First-principles data

We ran r2SCAN+rVV10 on the reaction H(g) + H* → H2(g) (abstraction by a radical) at a surface Si atom on H-terminated Si(001)-(2×1) under −1.5% in-plane strain (A = 2.29 nm² per surface cell) (remark: this method missed its lab check on barriers; no saddle was found) and found that its activation barrier (from the start of the path) is 0.00 eV.
When the etch step (*O)SiF3 + CHF3(g) → *OCHF2 + SiF4(g) (CHF3 breaking the last Si-O back bond; once the site has reacted with 2 HF) on hydroxylated (101) face of α-cristobalite (SiO2) bearing 4.9 Q³ silanols per nm² (simulation cell of 1.63 nm²) is calculated with RPBE//r2SCAN+rVV10 (remark: r2SCAN+rVV10 missed its lab check on barriers), the activation barrier (from the adsorbed state) is 3.40 eV, the transition-state energy (relative to the separated reactants) is 3.45 eV, the reverse barrier (from the adsorbed products) is 3.28 eV and the overall barrier (largest rise from any state to a later one, desorption included) is 3.45 eV.